Computed values

compound, symmetry, case, functional, DOS near E_F (about ±0.2 eV) [states/eV per atom]
In2AuNiPd (11-20), No. 156, 6.6 Å thick, HISS, 0.423